First-principles data

CaN$_4$NiTa$_2$ (Cmcm) by r²SCAN -> quadrupole coupling size (Ni) 8.42 MHz, highest NQR line (Ni) 4.65 MHz, field gradient Vzz (Ta) 6.29 ×10²¹ V/m², field gradient's asymmetry (Ta) 0.98, quadrupole coupling size (Ta) 482 MHz, highest NQR line (Ta) 92.6 MHz
BaZnSnF6 (P3) by r²SCAN -> quadrupole coupling size (Zn) 14.6 MHz, highest NQR line (Zn) 4.38 MHz, field gradient Vzz (Sn) -15.8 ×10²¹ V/m², field gradient's asymmetry (Sn) 0.00
KRbS$_3$Si (C2/m) by r2SCAN+rVV10 -> quadrupole coupling size (K) 1.62 MHz, highest NQR line (K) 0.909 MHz, field gradient Vzz (Si) -3.67 ×10²¹ V/m², field gradient's asymmetry (Si) 0.75
Sr3YCoO6 (R-3c) by r2SCAN+U -> quadrupole coupling size (O) 4.37 MHz, highest NQR line (O) 1.30 MHz
BaPd2As (I41/amd) by r2SCAN+rVV10 -> quadrupole coupling size (As) 32.2 MHz, highest NQR line (As) 16.1 MHz
Ir$_6$RuZn (P4/mmm) by r²SCAN -> quadrupole coupling size (Zn) 3.91 MHz, highest NQR line (Zn) 1.17 MHz
InMgScTe$_3$ (Cmcm) by r2SCAN+rVV10 -> quadrupole coupling size (Sc) 10.7 MHz, highest NQR line (Sc) 2.30 MHz, field gradient Vzz (In) 2.08 ×10²¹ V/m², field gradient's asymmetry (In) 0.56, quadrupole coupling size (In) 38.8 MHz, highest NQR line (In) 6.31 MHz
NZP-type CsHf$_2$O$_{12}$P$_3$ by r²SCAN -> quadrupole coupling size (Hf) 628 MHz, highest NQR line (Hf) 135 MHz, field gradient Vzz (P) -0.84 ×10²¹ V/m², field gradient's asymmetry (P) 0.67
Nb$_2$TiZn$_6$ (P6/mmm) by r²SCAN -> quadrupole coupling size (Nb) 154 MHz, highest NQR line (Nb) 25.7 MHz, field gradient Vzz (Zn) 3.92 ×10²¹ V/m², field gradient's asymmetry (Zn) 0.41, quadrupole coupling size (Zn) 11.6 MHz, highest NQR line (Zn) 3.37 MHz
C$_{10}$H$_{10}$Na$_2$O$_8$S$_2$ (P2$_1$/c) by r2SCAN+rVV10 -> quadrupole coupling size (S) 1.84 MHz, highest NQR line (S) 1.01 MHz
Cl$_6$CsNaPb (P312) by r2SCAN+rVV10 -> quadrupole coupling size (Cl) 37.4 MHz, highest NQR line (Cl) 18.7 MHz
Ir$_3$La$_2$Ni (R$\bar{3}$m) by r²SCAN -> quadrupole coupling size (Ni) 5.86 MHz, highest NQR line (Ni) 2.93 MHz
CrNbZr (Imma) by r²SCAN -> quadrupole coupling size (Nb) 31.2 MHz, highest NQR line (Nb) 4.77 MHz, field gradient Vzz (Cr) 1.14 ×10²¹ V/m², field gradient's asymmetry (Cr) 0.96, quadrupole coupling size (Cr) 4.14 MHz, highest NQR line (Cr) 2.36 MHz
AlAuPd (P$\bar{1}$) by r²SCAN -> quadrupole coupling size (Al) 6.32 MHz, highest NQR line (Al) 1.70 MHz
Br$_6$CsScSr (P$\bar{3}$1c) by r2SCAN+rVV10 -> quadrupole coupling size (Sr) 16.1 MHz, highest NQR line (Sr) 2.68 MHz, field gradient Vzz (Sc) -0.44 ×10²¹ V/m², field gradient's asymmetry (Sc) 0.00, quadrupole coupling size (Sc) 2.32 MHz, highest NQR line (Sc) 0.497 MHz
Cr$_3$Na$_2$NbSe$_8$ (P2/m) by r²SCAN -> quadrupole coupling size (Nb) 16.4 MHz, highest NQR line (Nb) 2.55 MHz
chromium disulfide (CrS$_2$) (Fd$\bar{3}$m) by r²SCAN -> quadrupole coupling size (S) 3.00 MHz, highest NQR line (S) 1.50 MHz
BaLi$_2$Se$_4$Ti (I$\bar{4}$2m) by r2SCAN+rVV10 -> quadrupole coupling size (Ba) 13.8 MHz, highest NQR line (Ba) 6.89 MHz, field gradient Vzz (Ti) -0.31 ×10²¹ V/m², field gradient's asymmetry (Ti) 0.00, quadrupole coupling size (Ti) 1.84 MHz, highest NQR line (Ti) 0.393 MHz
Pd$_9$ScV$_2$ (P4/mmm) by r²SCAN -> quadrupole coupling size (V) 2.34 MHz, highest NQR line (V) 0.501 MHz
LaAsS3 (Pna21) by r²SCAN -> quadrupole coupling size (As) 92.0 MHz, highest NQR line (As) 46.5 MHz
potassium tetrachloroborate (KBCl$_4$) (P2$_1$/m) by r2SCAN+rVV10 -> quadrupole coupling size (B) 0.017 MHz, highest NQR line (B) 0.008 MHz
cesium hexachloromolybdate(IV) (Cs$_2$MoCl$_6$) (Fm$\bar{3}$m) by r2SCAN+U+rVV10 -> quadrupole coupling size (Mo) 8.34 MHz, highest NQR line (Mo) 2.50 MHz, field gradient Vzz (Cl) 11.4 ×10²¹ V/m², field gradient's asymmetry (Cl) 0.36, quadrupole coupling size (Cl) 22.5 MHz, highest NQR line (Cl) 11.5 MHz
SrHfGeO5 (C2/c) by r²SCAN -> quadrupole coupling size (Hf) 3191 MHz, highest NQR line (Hf) 679 MHz, field gradient Vzz (Ge) 2.03 ×10²¹ V/m², field gradient's asymmetry (Ge) 0.81, quadrupole coupling size (Ge) 9.61 MHz, highest NQR line (Ge) 1.51 MHz
CrO$_6$PdSb (P4$_2$nm) by r2SCAN+U -> quadrupole coupling size (Sb) 74.0 MHz, highest NQR line (Sb) 20.0 MHz